First-principles data

Al2 Cu1 Mg1 (Cmcm, orthorhombic), (100)-oriented single crystal, current direction [001], completely diffuse boundary scattering at the surfaces
functional: r2SCAN + a Boltzmann size-effect model
remark: not checked against measurements; its bulk resistivity comes from a calculation that missed its lab check
square-wire resistivity at 295 K (5 nm wide): 20.1 μΩ cm
square-wire resistivity at 295 K (10 nm wide): 12.9 μΩ cm
square-wire resistivity at 295 K (20 nm wide): 9.09 μΩ cm